Calculated properties

Crystal  Space group  System  Theory  Remark  Result
Ba$_{2}$GeVS$_{6}$  P$\bar{3}$m1, no. 164  -  PET-OMat-S (machine-learned potential)  without LO-TO splitting  maximum zone-center phonon frequency (no LO-TO splitting) 333 cm-1
HfVO$_{4}$  Pmc2$_{1}$, no. 26  +1% axial strain in the [001] direction  LDA  -  unit-cell edge length a 3.814 Å; b lattice parameter 9.021 Å; lattice constant c 5.886 Å; theoretical density 4.812 g/cm³; average nearest-neighbor distance 1.855 Å; shortest Hf–neighbor distance in the first coordination shell 1.906 Å